DFT results

Within r2SCAN+rVV10, a-Pb-Te-O (cation ratio Pb:Te = 10:90) (remark: a learned potential made the glass; this method failed its lab check; its conductivities tend to be low) is found to have a k$_{AF}$ (T = 100 K) of 0.280 W/m·K, a k$_{AF}$ (T = 150 K) of 0.360 W/m·K, a k$_{AF}$ (T = 200 K) of 0.416 W/m·K, a k$_{AF}$ (T = 250 K) of 0.456 W/m·K, a k$_{AF}$ (T = 400 K) of 0.522 W/m·K and a k$_{AF}$ (T = 500 K) of 0.543 W/m·K.
amorphous Si47Hf32Y21 oxide was studied in r2SCAN+rVV10 (remark: a learned potential made the glass; this method failed its lab check; its conductivities tend to be low), where its k$_{AF}$ (T = 100 K) equals 0.354 W/m·K, its k$_{AF}$ (T = 150 K) equals 0.475 W/m·K, its k$_{AF}$ (T = 200 K) equals 0.559 W/m·K, its k$_{AF}$ (T = 250 K) equals 0.620 W/m·K, its k$_{AF}$ (T = 400 K) equals 0.726 W/m·K and its k$_{AF}$ (T = 500 K) equals 0.763 W/m·K.